{"formula": "gas-phase ligand exchange between SiCl3CH2CH3 and Zn(C2H5)2 to form SiCl2(CH2CH3)2 and Zn(C2H5)Cl", "xc": "transition-state theory with Eckart tunneling on r2SCAN-D4//ωB97X-D3(BJ)", "remark": "not checked against measurements", "common logarithm of the high-pressure limiting rate coefficient in cm³ molecule⁻¹ s⁻¹ at 100 °C": -29.2, "common logarithm of the high-pressure limiting rate coefficient in cm³ molecule⁻¹ s⁻¹ at 200 °C": -26.5, "common logarithm of the high-pressure limiting rate coefficient in cm³ molecule⁻¹ s⁻¹ at 300 °C": -24.8, "common logarithm of the high-pressure limiting rate coefficient in cm³ molecule⁻¹ s⁻¹ at 400 °C": -23.5}
{"formula": "gas-phase reaction SiF4 + (CH3)2NNH2 → SiF3NHN(CH3)2 + HF", "xc": "transition-state theory with Eckart tunneling on PBE0-D3(BJ)//ωB97X-D3(BJ)", "remark": "the same calculation in ωB97M-V missed its lab check on rates", "common logarithm of the high-pressure limiting rate coefficient in cm³ molecule⁻¹ s⁻¹ at 100 °C": -27.8, "common logarithm of the high-pressure limiting rate coefficient in cm³ molecule⁻¹ s⁻¹ at 200 °C": -25.0, "common logarithm of the high-pressure limiting rate coefficient in cm³ molecule⁻¹ s⁻¹ at 300 °C": -23.1, "common logarithm of the high-pressure limiting rate coefficient in cm³ molecule⁻¹ s⁻¹ at 400 °C": -21.8}
{"formula": "gas-phase ligand exchange Cu(dmap)2 + SiH(CH3)3 → CuH(dmap) + Si(CH3)3(OCH(CH2N(CH3)2)(CH3))", "case": "dmap: 1-dimethylamino-2-propoxide", "xc": "transition-state theory with Eckart tunneling on r2SCAN-D4//ωB97X-D3(BJ)", "remark": "not checked against measurements", "common logarithm of the high-pressure limiting rate coefficient in cm³ molecule⁻¹ s⁻¹ at 100 °C": -22.2, "common logarithm of the high-pressure limiting rate coefficient in cm³ molecule⁻¹ s⁻¹ at 200 °C": -20.9, "common logarithm of the high-pressure limiting rate coefficient in cm³ molecule⁻¹ s⁻¹ at 300 °C": -20.1, "common logarithm of the high-pressure limiting rate coefficient in cm³ molecule⁻¹ s⁻¹ at 400 °C": -19.4}
{"formula": "gas-phase ligand exchange between W(CH3)6 and GeH4 to form WH(CH3)5 and GeH3CH3", "xc": "transition-state theory with Eckart tunneling on PW6B95-D3(BJ)//ωB97X-D3(BJ)", "remark": "not checked against measurements", "common logarithm of the high-pressure limiting rate coefficient in cm³ molecule⁻¹ s⁻¹ at 100 °C": -26.4, "common logarithm of the high-pressure limiting rate coefficient in cm³ molecule⁻¹ s⁻¹ at 200 °C": -24.0, "common logarithm of the high-pressure limiting rate coefficient in cm³ molecule⁻¹ s⁻¹ at 300 °C": -22.4, "common logarithm of the high-pressure limiting rate coefficient in cm³ molecule⁻¹ s⁻¹ at 400 °C": -21.2}
{"formula": "gas-phase oxidative addition Rh(acac)(cod) + CH4 → RhH(acac)(CH3)(cod)", "case": "acac: acetylacetonate, cod: 1,5-cyclooctadiene", "xc": "transition-state theory with Eckart tunneling on PW6B95-D3(BJ)//ωB97X-D3(BJ)", "remark": "the same calculation in ωB97M-V missed its lab check on rates; may be far slower at low pressure", "common logarithm of the high-pressure limiting rate coefficient in cm³ molecule⁻¹ s⁻¹ at 100 °C": -36.7, "common logarithm of the high-pressure limiting rate coefficient in cm³ molecule⁻¹ s⁻¹ at 200 °C": -31.6, "common logarithm of the high-pressure limiting rate coefficient in cm³ molecule⁻¹ s⁻¹ at 300 °C": -28.3, "common logarithm of the high-pressure limiting rate coefficient in cm³ molecule⁻¹ s⁻¹ at 400 °C": -25.9}
{"formula": "the gas-phase oxidative addition Ir(CH2CHCH2)(CO)2 + CH4 → IrH(CH2CHCH2)(CH3)(CO)2", "xc": "transition-state theory with Eckart tunneling on PW6B95-D3(BJ)//ωB97X-D3(BJ)", "remark": "the same calculation in ωB97M-V missed its lab check on rates; may be far slower at low pressure", "common logarithm of the high-pressure limiting rate coefficient in cm³ molecule⁻¹ s⁻¹ at 100 °C": -33.5, "common logarithm of the high-pressure limiting rate coefficient in cm³ molecule⁻¹ s⁻¹ at 200 °C": -29.1, "common logarithm of the high-pressure limiting rate coefficient in cm³ molecule⁻¹ s⁻¹ at 300 °C": -26.3, "common logarithm of the high-pressure limiting rate coefficient in cm³ molecule⁻¹ s⁻¹ at 400 °C": -24.2}
{"formula": "the gas-phase protolysis Sc(Me-amd)Cp2 + CH3OH → Sc(CH3O)Cp2 + HMe-amd", "case": "HMe-amd: N,N'-dimethylacetamidine, Me-amd: N,N'-dimethylacetamidinate", "xc": "transition-state theory with Eckart tunneling on ωB97M-V//ωB97X-D3(BJ)", "remark": "this method missed its lab check on rates; overstated, as the saddle lies below the reactants", "common logarithm of the high-pressure limiting rate coefficient in cm³ molecule⁻¹ s⁻¹ at 100 °C": -14.7, "common logarithm of the high-pressure limiting rate coefficient in cm³ molecule⁻¹ s⁻¹ at 200 °C": -14.9, "common logarithm of the high-pressure limiting rate coefficient in cm³ molecule⁻¹ s⁻¹ at 300 °C": -15.0, "common logarithm of the high-pressure limiting rate coefficient in cm³ molecule⁻¹ s⁻¹ at 400 °C": -15.1}
{"formula": "gas-phase abstraction Sc(acac)3 + OH → Sc(CH3C(O)CHC(CH2)O)(acac)2 + H2O", "case": "acac: acetylacetonate", "xc": "transition-state theory with Eckart tunneling on r2SCAN-D4//ωB97X-D3(BJ)", "remark": "not checked against measurements; overstated, as the saddle lies below the reactants", "common logarithm of the high-pressure limiting rate coefficient in cm³ molecule⁻¹ s⁻¹ at 100 °C": -9.3, "common logarithm of the high-pressure limiting rate coefficient in cm³ molecule⁻¹ s⁻¹ at 200 °C": -9.4, "common logarithm of the high-pressure limiting rate coefficient in cm³ molecule⁻¹ s⁻¹ at 300 °C": -9.8, "common logarithm of the high-pressure limiting rate coefficient in cm³ molecule⁻¹ s⁻¹ at 400 °C": -10.2}
{"formula": "gas-phase ligand exchange between WO2Cl2 and AlH(CH3)2 to form WH(O)2Cl and Al(CH3)2Cl", "xc": "transition-state theory with Eckart tunneling on PW6B95-D3(BJ)//ωB97X-D3(BJ)", "remark": "not checked against measurements; in ωB97M-V at 300 °C it's limited by collisions, so only an upper bound; overstated, as the saddle lies below the reactants", "common logarithm of the high-pressure limiting rate coefficient in cm³ molecule⁻¹ s⁻¹ at 100 °C": -9.5, "common logarithm of the high-pressure limiting rate coefficient in cm³ molecule⁻¹ s⁻¹ at 200 °C": -9.4, "common logarithm of the high-pressure limiting rate coefficient in cm³ molecule⁻¹ s⁻¹ at 300 °C": -9.4, "common logarithm of the high-pressure limiting rate coefficient in cm³ molecule⁻¹ s⁻¹ at 400 °C": -9.6}
{"formula": "gas-phase abstraction Ti(CH3CH(CH3)O)4 + H → Ti(CH3CH(CH2)O)(CH3CH(CH3)O)3 + H2", "xc": "transition-state theory with Eckart tunneling on PW6B95-D3(BJ)//ωB97X-D3(BJ)", "remark": "not checked against measurements", "common logarithm of the high-pressure limiting rate coefficient in cm³ molecule⁻¹ s⁻¹ at 100 °C": -15.1, "common logarithm of the high-pressure limiting rate coefficient in cm³ molecule⁻¹ s⁻¹ at 200 °C": -14.2, "common logarithm of the high-pressure limiting rate coefficient in cm³ molecule⁻¹ s⁻¹ at 300 °C": -13.6, "common logarithm of the high-pressure limiting rate coefficient in cm³ molecule⁻¹ s⁻¹ at 400 °C": -13.1}
{"formula": "the gas-phase oxidative addition NbCp(CO)3 + CH3CH2I → Nb(C2H5)CpI(CO)3", "xc": "transition-state theory with Eckart tunneling on r2SCAN-D4//ωB97X-D3(BJ)", "remark": "the same calculation in ωB97M-V missed its lab check on rates; may be far slower at low pressure; backside and radical paths weren't searched", "common logarithm of the high-pressure limiting rate coefficient in cm³ molecule⁻¹ s⁻¹ at 100 °C": -16.1, "common logarithm of the high-pressure limiting rate coefficient in cm³ molecule⁻¹ s⁻¹ at 200 °C": -16.0, "common logarithm of the high-pressure limiting rate coefficient in cm³ molecule⁻¹ s⁻¹ at 300 °C": -15.9, "common logarithm of the high-pressure limiting rate coefficient in cm³ molecule⁻¹ s⁻¹ at 400 °C": -15.8}
{"formula": "gas-phase ligand exchange between RhCl(PF3)2 and SiH(CH3)3 to form RhH(PF3)2 and SiCl(CH3)3", "xc": "transition-state theory with Eckart tunneling on r2SCAN-D4//ωB97X-D3(BJ)", "remark": "not checked against measurements; one step's saddle wasn't found in DFT; overstated, as the saddle lies below the reactants", "common logarithm of the high-pressure limiting rate coefficient in cm³ molecule⁻¹ s⁻¹ at 100 °C": -9.6, "common logarithm of the high-pressure limiting rate coefficient in cm³ molecule⁻¹ s⁻¹ at 200 °C": -9.7, "common logarithm of the high-pressure limiting rate coefficient in cm³ molecule⁻¹ s⁻¹ at 300 °C": -10.3, "common logarithm of the high-pressure limiting rate coefficient in cm³ molecule⁻¹ s⁻¹ at 400 °C": -11.0}